Q: What does r2SCAN+U give for cesium copper magnesium fluoride (CsCuMgF6) in Cm, monoclinic?
A: The computed band gap is 1.2 eV.

Task: estimate the r2SCAN+U+rVV10 result for nickel molybdenum chloride (NiMo2Cl8) in C2/m, monoclinic.
Answer: formation energy per atom -1.1 eV/atom

Task: estimate the hybrid DFT (HSE06) result for marcasite FeTe2 in Pnnm.
Answer: computed smallest valence-to-conduction band separation at the same k-point 1.47 eV

Task: estimate the DFT (r2SCAN) result for scandium chromium silicide (ScCr2Si2) in I4/mmm, tetragonal.
Answer: G 61 GPa and Young's modulus of elasticity 153 GPa

Task: estimate the DFT (r2SCAN) result for half-Heusler TaIrSn.
Answer: magnetic moment 0.0 μB/atom

Task: estimate the DFT (r2SCAN) result for scandium indium nitride (Sc2InN3) in I4mm, tetragonal.
Answer: volume 15 Å3/atom

Task: estimate the DFT (r2SCAN) result for Na4Sr4Ti3GeRu4O24 in P-43m, cubic.
Answer: stabilization energy of the most stable spin configuration found, collinear or not, relative to the trial's own configuration 52.6 meV per magnetic atom, energy gain of noncollinear order at fixed geometry 15.7 meV per magnetic atom, noncollinear stabilization energy relative to the most stable collinear configuration 0.0 meV per magnetic atom, stabilisation energy of non-coplanar magnetic order with respect to the lowest-energy planar or collinear order 0.0 meV per magnetic atom, ΔE = E(FM) − E(lowest order, noncollinear included) 189 meV per magnetic atom and magnetisation with non-collinear order allowed 0.00 T

Task: estimate the r2SCAN+rVV10 result for MnGeSi2N5 in P21/m.
Answer: density 4.22 g/cm³, decomposition energy (negative if stable) 48 meV atom⁻¹ and crystal binding energy relative to isolated atoms 5.43 eV/atom